Simulation summary

| compound | space group | case | functional | nearest-neighbour Cr–N distance, charge state -1 [Å] | chromium displacement from the lattice site in the -1 charge state [Å] | nearest-neighbour Cr–N distance, charge state -2 [Å] | chromium displacement from the lattice site in the -2 charge state [Å] | nearest-neighbour Cr–N distance, charge state -4 [Å] | chromium displacement from the lattice site in the -4 charge state [Å] |
|---|---|---|---|---|---|---|---|---|---|
| silicon carbodiimide nitride | Aea2 | Cr-for-C substitution | hybrid DFT (HSE06) | 1.68 | 0.84 | 1.69 | 1.15 | 1.74 | 1.27 |